| Compound | Symmetry | System | Theory | Remark | Result | experimental value |
|---|---|---|---|---|---|---|
| ordered Cd₀.₅Zn₀.₅S₀.₇₅Se₀.₂₅ | Fmm2, No. 42 | copper replacing zinc (Cu_Zn), dopant: Cu, 10% | r²SCAN | - | calculated max. energy gap near E_F 1.384 eV; calculated highest occupied to lowest unoccupied eigenvalue gap 0.052 eV | - |
| LiN3 | R-3m | C substituting for N (1-fold site), 1 in 24 | HSE | - | calculated max. energy gap near E_F 3.175 eV; calculated highest occupied to lowest unoccupied eigenvalue gap 0.000 eV; total spin magnetic moment of the cell 1 μ_B; maximum site-projected spin moment 0.428 μ_B | - |
| TmAl₃B₄O₁₂ | R32, No. 155 | nitrogen replacing oxygen (N_O) (site 1 of 3), substituted fraction x = 1/24 | HSE | doubtful | calculated max. energy gap near E_F 3.747 eV | - |
| Ag₂AlAsS₄ | P1, No. 1 | germanium replacing arsenic (Ge_As), substituted fraction x = 1/4 | r²SCAN | - | calculated max. energy gap near E_F 0.602 eV; calculated highest occupied to lowest unoccupied eigenvalue gap 0.247 eV | - |
| Cs₂V₅O₁₃ | I4mm, No. 107 | neutral neon interstitial (Neᵢ), 40 atoms/cell | HISS | doubtful | calculated max. energy gap near E_F 3.303 eV | - |
| NaInSe₂ | R3̄m, No. 166 | lead replacing indium (Pb_In), substituted fraction x = 1/7 | LDA (VWN) | - | calculated max. energy gap near E_F 0.697 eV; calculated highest occupied to lowest unoccupied eigenvalue gap 0.000 eV | - |
| LiCu₂SbSe₄ | I4̄2m, No. 121 | tin replacing antimony (Sn_Sb), substituted fraction x = 1/4 | HSE | doubtful | calculated max. energy gap near E_F 0.893 eV | - |
| BaAl₂S₄ | P4/nbm, No. 125 | neutral missing aluminum atom (v_Al) (site 1 of 2), 28 atoms/cell | HSE | - | calculated max. energy gap near E_F 1.817 eV; calculated highest occupied to lowest unoccupied eigenvalue gap 1.024 eV; total spin magnetic moment of the cell 1 μ_B; maximum site-projected spin moment 0.318 μ_B | undoped BaAl2S4 (cubic, Pa-3): band gap 4.1 eV |
| ordered Mg₀.₂₅Cd₀.₇₅S₀.₇₅Se₀.₂₅ | Pm, No. 6 | - | HSE | - | calculated max. energy gap near E_F 2.232 eV; calculated highest occupied to lowest unoccupied eigenvalue gap 2.232 eV | - |
| In₆GaN₇ | R3̄, No. 148 | - | HSE | - | calculated max. energy gap near E_F 1.240 eV; calculated highest occupied to lowest unoccupied eigenvalue gap 1.240 eV | - |
| In₅AlP₆ | Pmm2, No. 25 | magnesium replacing indium (Mg_In) (site 2 of 3), substituted fraction x = 1/10 | HSE | - | calculated max. energy gap near E_F 1.693 eV; calculated highest occupied to lowest unoccupied eigenvalue gap 0.000 eV | - |
| Pb₃SnS₄ | P1̄, No. 2 | - | HSE | - | calculated max. energy gap near E_F 0.518 eV; calculated highest occupied to lowest unoccupied eigenvalue gap 0.518 eV | - |